Computed values

Compound; System; Functional; Remark; Result
amorphous SiO2 with 4.1 OH per nm²; "band of the Si-O stretch of O bonded to Hf and Si (mixed with the symmetric Hf-O stretch of O bonded to Hf and Si; the higher in wavenumber of 2 such; one mode per cell) at the reacting site after the step O-H* + O-HfCl3* → (O)2HfCl2* + HCl (earlier: HfCl4 binds at O-H and loses Cl as HCl), 1.5 nm² cell"; PBEsol; "one small patch, and a learned potential made the glass; the product may have lower forms"; mean internuclear distance r of the bonds taking part in the stretch 1.628 angstrom
clean Si(111)-2×2 with adatoms; "band of the Si-Si stretch of SiH2 bonded to two Si (mixed with the Si-Si stretch of SiH3 bonded to Si; motion of the slab's own bonds; one mode per cell) at the reacting site after the step Si2H6(g) → Si2H5* + H* (at an adatom and the nearest rest atom (bare Si and bare Si)), 1.5 nm² per periodic cell"; r2SCAN+rVV10; the product may have lower forms; "mean internuclear distance r of the bonds taking part in the stretch 2.348 angstrom; bond-parallel Cartesian force constant k∥ between the two bonded atoms 8.4 eV/Å²; relative contribution of the named vibration to the band 45 %"